First-principles data

gas-phase DEA channel C₃F₈ + e⁻ → C₂F₅ + CF₃⁻, parent molecule: octafluoropropane by B2GP-PLYP-D3(BJ)//ωB97X-D3(BJ) (remark: not checked against measurements) => thermochemical threshold Eth(0 K) 2.15 eV
missing O atom near the interface of amorphous SiO₂ with amorphous InGaZnO₄, atomistic model 2, 1.2 Å into the amorphous InGaZnO4 from interface 1, at a site bonded to 1 In + 2 Zn by r²SCAN (remark: one site in one model; shallow levels aren't counted; the defect moves or rebonds away from this site; a nearby site is lower; a lower structure may be missing) => q for E_VBM ≤ EF ≤ E_CBM in a-InGaZnO₄ 2 e
Cu(acac) adsorbed on Cu(111), acac: acetylacetonate by optB88-vdW//rev-vdW-DF2 (remark: the same calculation in rev-vdW-DF2 missed its lab check) => E_f (vs. Cu(s), CH₄(g), H₂O(g), H₂(g)) 4.98 eV
(Zn, Zr)-codoped w-GaN with Zn on 12.5% and Zr on 12.5% of cation sites, stress-free, one quasi-random Ga36Zn6Zr6N48 cell by r²SCAN+rVV10 => N effective coordination number 3.9, mean bond length at N sites 1.972 Å